Formula, Space group, System, Theory, Remark, Result
benzaldehyde adsorbed on amorphous SiO2 with 4.1 OH per nm², -, "coverage 0.69 per nm², reacted: its O on 1 Si, 1 of its C on 1 O, inserted into a surface bond, and in the surface 1 Si-O bond opened", r2SCAN+rVV10, "this method missed its lab check; one small patch, and a learned potential made the glass; the surface is metastable, as it has a lower form; other products may be lower", energy change on reactive adsorption of the gas-phase molecule (negative if exothermic) -1.40 eV
monoclinic (P21/c) HfO2 with Sm on 18.8% of the cation sites and compensating vacancies on 4.69% of the O sites, -, "stress-free, one quasi-random Hf26Sm6O61 cell", PBEsol, not checked against measurements; the polar phase is strongly distorted, energy relative to the polar orthorhombic Pca2_1 phase -7.7 meV per formula unit
RuAl (ruthenium aluminide), Pm-3m, Zn substituting for Ru, RPBE + defect scattering theory, not checked against measurements, residual resistivity per atomic percent in the dilute limit 5.19 μΩ cm per at.%
"Y–Ti co-doped polar o-phase Hf0.5Zr0.5O2 (Pca2_1) with Y on 6.25% and Ti on 3.12% of cation sites, compensated by vacancies on 1.56% of O sites", -, "stress-free, Zr15Hf14Y2TiO63 SQS supercell, one configuration", LDA, not checked against measurements, cell length a 5.192 Å; lattice parameter b 5.018 Å; lattice constant c 5.039 Å
beta-Si3N4, P63/m, "vacancy of N, charge +2, spin 1/2, on the N site with 3 Si at a mean 1.73 Å, about Cs symmetry, nucleus: N with 3 Si at 1.68 to 1.76 Å, 3.79 Å from the atom with the most spin, mean of 2 alike", HSE06, this charge is never the stable one, principal component of A(¹⁴N) with the smallest absolute value 2.91 MHz; nitrogen-14 hyperfine interaction tensor eigenvalue with the middle absolute value 2.96 MHz; largest-magnitude principal component of the nitrogen-14 hyperfine interaction 6.32 MHz; part of the ¹⁴N hyperfine constant a_iso due to core-electron spin polarization -0.93 MHz
amorphous InGaZnO4 (cooled at 270 K/ps), -, "In atom (neighbours O at 2.12, 2.15, 2.18, 2.21, 2.28 and 2.28 Å; nearest metal Zn at 3.05 Å; 5.17 Å from the defect) at an O vacancy (charge +1; the missing O was bonded to 2 In and 1 Ga; nearest metals In at 1.1 Å, In at 2.4 Å, Ga at 2.9 Å, Ga at 3.3 Å and Zn at 3.7 Å)", LAK on r2SCAN geometries, a learned potential made the glass; the structure isn't a minimum in HSE06; this form is never the stable one in HSE06, s-projected atomic spin population (PAW sphere) 0.001 electrons; α minus β p-electron population in the atom's PAW sphere 0.001 electrons; on-site d spin population (PAW sphere) 0.000 electrons
CoSi (cobalt monosilicide), P213, "(201)-oriented surface, outer planes as cut: Co/Co/Co/Co at depths of 0.0/0.2/0.6/0.7 Å", RPBE//rev-vdW-DF2, not checked against measurements, surface energy γ (at mid-range chemical potentials) 2.73 J/m^2
Ruddlesden-Popper Sr2ZrO4, -, "stress-free, space group P42/ncm, the ideal Ruddlesden-Popper cell's axes a ≤ b, single domain at 0 K and fixed strain", PBEsol, not checked against measurements, secant permittivity along b between ±1 MV/cm 27.2; field-induced polarization along b at 1 MV/cm 2.32 μC/cm2; energy storage density at 1 MV/cm along b 1.15 J/cm³
YPd2O4 (yttrium palladium oxide), I41/a, DFT-r2SCAN optimised crystal structure, HSE06 + Boltzmann transport with a constant relaxation time, "the same calculation in r2SCAN missed its lab check on Hall coefficients for a constant mean free path; the mean Hall coefficient's sign depends on the scattering that is assumed; so anisotropic that a polycrystal's value can lie far from the mean; numerically unsure, as it hardly conducts in one direction", "normal Hall coefficient at 295 K (low field along a, negative for n-type conduction) -3.38 ×10⁻¹⁰ m³/C; weak-field ordinary Hall constant at 295 K for a c-axis field (positive if hole-like) 0.638 ×10⁻¹⁰ m³/C; ordinary Hall effect (OHE) coefficient averaged over orientations at 295 K (weak field, negative for electrons) -2.04 ×10⁻¹⁰ m³/C"
"1,3-dimethylimidazol-2-ylidene adsorbed on hydroxylated α-Al2O3(0001), with 15.3 bridging OH per nm²", -, associative (non-dissociative) adsorption at 0.73 nm⁻², r2SCAN+rVV10, -, sum of the net atomic Bader charges over the adsorbate 0.08 e; adsorption-induced vacuum level shift -0.57 eV
Mo(110) (clean surface), -, "surface Mo atom (bonded to 10 Mo, and to Cl of the adsorbate; 0.1 Å above the adsorbate-free surface's top heavy atom; one of 8 alike) beside the adsorbed product of the step TiCl2* → TiCl* + Cl* (earlier: TiCl4 dissociates at its bond to Cl, then the fragment gives Cl to the face), 0.89 nm⁻² coverage", r2SCAN ΔSCF on r2SCAN+rVV10 geometries, "its lab check passed, but had no case like this; the product may have lower forms", "Mo 3d5/2 core-level binding energy (CLBE, Fermi-level reference, aligned to one measured peak) 227.77 eV; Mo 3d5/2 binding energy shift relative to the substrate peak -0.12 eV; initial-state term of ΔE_B(Mo 3d5/2) relative to the substrate line -0.03 eV; relaxation contribution to the Mo 3d5/2 chemical shift with respect to the substrate peak -0.09 eV"
aqueous cleavage of the B-O bond of B(OH)2-OPO(OH)2 (a cluster model of borophosphosilicate glass) by HF with H3O⁺, -, "1 M pre-complexed etchant, +3 explicit H2O, associative route", PBE0-D3(BJ)/SMD//B3LYP-D4, this method missed its lab check; the change with temperature is unreliable, log10 of the Eyring rate constant per bond (s⁻¹) at 80 °C and 1 M preassociated etchant 6.3
gas-phase oxidative addition Ru(C2H5)Cp(CO) + H2O → RuH(C2H5)Cp(OH)(CO), -, -, transition-state theory with Eckart tunneling on PBE0-D3(BJ)//ωB97X-D3(BJ), the same calculation in ωB97M-V missed its lab check on rates; may be far slower at low pressure, "log10 rate constant (cm3 molecule-1 s-1, 100 °C, high-P limit) -27.8; log10 rate constant (cm3 molecule-1 s-1, 200 °C, high-P limit) -24.8; log10 rate constant (cm3 molecule-1 s-1, 300 °C, high-P limit) -22.7; log10 rate constant (cm3 molecule-1 s-1, 400 °C, high-P limit) -21.3"
"wurtzite AlN doped with 16.7% In on the cation sites, with the dopants aligned in continuous columns along the c axis", -, "relaxed lattice, Al40In8N48 simulation cell", PBEsol, -, clamped static relative permittivity perpendicular to the c axis 8.95; clamped static relative permittivity along the c axis 10.53
gaseous LaCp2(SiH3), -, -, PBE0-D3(BJ), -, molecular dipole moment 5.97 D; E(HOMO) -5.58 eV; theoretical E_LUMO − E_HOMO 3.95 eV; ZPE 498.8 kJ/mol; standard molar entropy at 298 K 498 J/(mol K); harmonic ν̃ of the most intense IR band 2100 cm-1
monoclinic hafnia, P21/c, "Mg substituting for Hf neighboring C substituting for O, net charge +2, at the O lattice position having 3 Hf atoms 2.04 to 2.14 Å away", r²SCAN, -, q_Bader(O) for one atom 1.5 Å from the defect center -1.31 e; q_Bader(O) for one atom 1.7 Å from the defect center -1.30 e; q_Bader(O) for one atom 2.3 Å from the defect center -1.40 e; q_Bader(O) for one atom 2.7 Å from the defect center -1.40 e; q_Bader(Hf) for one atom 2.9 Å from the defect center 2.62 e; q_Bader(O) for one atom 3.0 Å from the defect center -1.38 e
otherwise bare GaN(10-10) slab with adsorbed methanol, -, associative (non-dissociative) adsorption at 1.01 nm⁻², r2SCAN+rVV10, "not checked against measurements; at best metastable, as a reacted form is lower in r2SCAN+rVV10", adsorption energy E_ads (negative = exothermic) -1.24 eV
oxygen vacancy near the HfO2/Si(001) interface, -, "HfO2 on the top face of Si(001), site bonded to 3 Hf in the amorphous HfO2, 5.3 Å from interface 1", r²SCAN, one site in one model; one charge is only metastable; the defect moves or rebonds away from this site; not converged with the cell's size; a lower structure may be missing; the same calculation in HSE06 missed its lab check, "ε(+2/+1) − E_VBM, Si 2.13 eV; ε(+2/0) − E_VBM, Si 1.77 eV"
reaction MoBr4* + SiCl3* → MoBr3* + SiBrCl3* on the Si-terminated tetragonal MoSi2(112) surface, -, -, optB88-vdW//rev-vdW-DF2, this method puts whole depositions too far uphill, "reaction energy E_rxn, non-interacting separate adsorbates -0.36 eV"
SnO2 (P42/mnm) with Ti on 3.12% of the Sn sites (8.6×10²⁰ cm⁻³), -, "periodic array of neutral dopants, at the undoped r2SCAN lattice, no spin-orbit coupling", TASK on r2SCAN geometries, not checked against measurements, mean energy of the lowest Ti d level in the conduction band (above the valence band edge) 3.41 eV; bottom of the lowest Ti d level in the conduction band (above the valence band edge) 3.38 eV; top of the lowest Ti d level in the conduction band (above the valence band edge) 3.42 eV; filling of the lowest Ti d level in the conduction band 0.0 %; share on Ti of the lowest Ti d level in the conduction band 82 %
"amorphous multicomponent oxide with In, Ga and Zn cations in a mole ratio of 3:1:2", -, "In atom (bonded to 5 O; 3.56 Å from the defect) at an O vacancy (charge +2; the missing O was bonded to 1 In, 1 Ga and 2 Zn; nearest metals Zn at 2.0 Å, Zn at 2.3 Å, In at 2.6 Å, Ga at 2.6 Å and In at 3.3 Å)", r²SCAN, "not checked against measurements; a learned potential made the glass; without the cell's charged background, about 0.2 eV higher per unit of positive charge; with the core hole its sign may differ", In 1s XPS binding energy shift (initial-state approximation) referenced to the mean of all In sites in the defect-free film -0.03 eV; initial-state ΔBE(In 1s) vs. the same atom without the defect -0.41 eV
4H-SiC, P63mc, "Ge on C's site, 4H polytype, hexagonal (h) C site, neutral, 1e20 defects/cm³, 300 K, relaxation-time approximation", HSE06 (partly with r2SCAN force constants) + T-matrix and Boltzmann transport, the same calculation in r2SCAN missed its lab check, phonon frequency at 50% thermal conductivity accumulation 2.6 THz; cutoff phonon mean free path for 50% accumulation of κ_lat 1700 nm
aqueous-phase hydrolysis of the Si-O linkage by H3O⁺ in the Si(OH)3-OSi(OH)F2 cluster representing SiO2, -, "extra explicit waters: 3, etchant: 1 M, mechanism: associative", PBE0-D3(BJ)/SMD//B3LYP-D4, "this method missed its lab check; the change with temperature is unreliable; probably too high, as the hydronium must stay beside the bond", log10 of the reaction rate per bond in 1/s from the Eyring equation at 80 °C with 1 M etchant -1.7; log10 of the reaction rate per bond in 1/s from the Eyring equation at 160 °C with 1 M etchant -0.8
the reaction SiCl3N(CH3)2* → N(CH3)2* + SiCl3* on Si-terminated IrSi(011) (axes b < a < c), -, -, rev-vdW-DF2, "this method missed its lab check; only an estimate, as no saddle converged; further bonds break past the saddle", reaction barrier measured from the adsorbed reactant 0.38 eV; energy of the activated complex relative to the reactant in the gas phase -0.69 eV
"MeNH2 adsorbed on Si(100)-(2×1), with one H on each dimer atom", -, associative (non-dissociative) adsorption at 0.85 nm⁻², RPBE-D3//r2SCAN+rVV10, not checked against measurements, adsorption energy E_ads (negative = exothermic) -0.26 eV
Ru(0001) whose terrace holds 1.0 F atoms per nm², -, "etch step *RuO + *F → RuOF(g) (the Ru is an adatom, and takes F from the terrace), in-plane supercell area: 1.01 nm2", rev-vdW-DF2//r2SCAN+rVV10, not checked against measurements; a higher saddle may lie on the way; the saddle may be that of another motion, reaction barrier 0.33 eV
an N dangling bond (backed by three Ga) with added H near the interface of SiO2 on GaN(1-100), -, 0.9 Å into the GaN from interface 2, r²SCAN, one site in one model; shallow levels aren't counted; a lower structure may be missing, thermodynamically stable charge state for all Fermi levels in the GaN gap 0.00 e
"amorphous multicomponent oxide with In, Ga and Zn cations in a mole ratio of 4:1:1", -, "O atom (of a hydroxyl; neighbours Ga at 1.84 Å (which has 4 O), In at 2.20 Å (6 O); H at 0.967 Å; 0.97 Å from the defect) at interstitial H (charge -1; as a hydroxyl; nearest metals Ga at 2.5 Å, Zn at 2.7 Å, In at 2.7 Å, Zn at 3.1 Å and In at 3.2 Å)", HSE06 ΔSCF on r2SCAN geometries, "a learned potential made the glass; it may ionize in a larger cell; metals trap two of the electrons, and in HSE06 such forms are almost never as stable as charge +1; without the cell's charged background, about 0.2 eV higher per unit of positive charge", O 1s binding energy relative to the average for oxygen in the defect-free film 2.01 eV
gas-phase reaction SiEtCl3 → SiHCl3 + C2H4, -, -, transition-state theory on r2SCAN-D4//PBE0-D3(BJ), not checked against measurements, base-10 logarithm of the high-pressure limiting rate constant (in s⁻¹) at 200 °C -24.7; base-10 logarithm of the high-pressure limiting rate constant (in s⁻¹) at 300 °C -18.2; base-10 logarithm of the high-pressure limiting rate constant (in s⁻¹) at 400 °C -13.6
C, Fd-3m, "B on C's site next to Si on C's site, in its lowest form at each charge", r²SCAN, the pair may not be bound, "algebraically smallest eigenvalue of P_ij, the elastic dipole tensor, in the -1 charge state with E_F at the valence-band edge (positive if the crystal expands) 30.3 eV; intermediate principal value of the elastic dipole tensor (positive = expansive) for charge state -1, Fermi level at the VBM 30.3 eV; largest elastic dipole eigenvalue at charge -1, Fermi energy at the valence-band maximum (positive if the lattice expands) 30.9 eV"
excess nitrogen atom in a-TiSi, -, "averaged over cells, excluding ZPE", r²SCAN, not checked against measurements; for H in metallic glasses such barriers are mostly above the measured ones; a learned potential made the glass, "permeation activation energy (per atom, referenced to gas-phase N2) 0.12 eV"
heazlewoodite-type trinickel diselenide, -, DFT-r2SCAN optimised crystal structure, PBEsol, -, ⟨v_F⟩ 3.93 ×10⁵ m/s